Computed values

At the optB86b-vdW on r2SCAN geometries level, Rh diffusion via vacancies in cubic CNb (space group Fm-3m, #225) (substitutional on the C site, paired with V_C) (remark: not checked against measurements; activation energies built on it missed their lab check) shows a barrier to long-range 3D migration of 2.74 eV and a highest saddle-point energy for solute jumps, relative to the most stable solute–vacancy pair of 1.93 eV.
According to PBEsol on r2SCAN geometries, Sb diffusion via vacancies in cubic CTa (space group Fm-3m, #225) (substitutional on the Ta site, paired with V_Ta) (remark: not checked against measurements; activation energies built on it missed their lab check) has a barrier to long-range 3D migration of 5.41 eV and a highest saddle-point energy for solute jumps, relative to the most stable solute–vacancy pair of 2.76 eV.
At the DFT (r2SCAN) level, Zr diffusion via vacancies in trigonal NNb2 (space group P-31m, #162) (substitutional on the Nb site, paired with V_Nb) (remark: not checked against measurements; activation energies built on it missed their lab check) shows an E_m in the (001) plane of 3.11 eV, an upper limit on the migration energy for diffusion in all three dimensions of 3.72 eV and a highest saddle-point energy for solute jumps, relative to the most stable solute–vacancy pair of 2.77 eV.
According to RPBE on r2SCAN geometries, Os diffusing interstitially in trigonal CTa2 (space group P-3m1, #164) (remark: not checked against measurements; a lower, disordered structure isn't counted) has an E_m in the (001) plane of 2.56 eV, a barrier to long-range 3D migration of 2.86 eV and a highest saddle-point energy along the Os diffusion path relative to bulk Os of 9.41 eV.